Calculated properties

| compound | symmetry | system | theory | result |
|---|---|---|---|---|
| C$_{2}$H$_{5}$O$_{2}$N (Gly) | P3$_{2}$ | element: N | r2SCAN | principal component of the electric field gradient at the nitrogen nucleus 2.45 10²¹ V/m²; η$_{Q}$(N) 0.36; ¹⁴N nuclear quadrupole coupling constant 1.213 MHz; ¹⁴N NQR frequency ν_+ 1.019 MHz |
| (C$_{3}$H$_{7}$N$_{6}$)$_{2}$Cl$_{2}$·H$_{2}$O | Cmc2$_{1}$ | - | r2SCAN+D4 | principal component of the electric field gradient at the nitrogen nucleus -7.41 10²¹ V/m²; η$_{Q}$(N) 0.29; ¹⁴N NQR frequency ν_+ 3.015 MHz |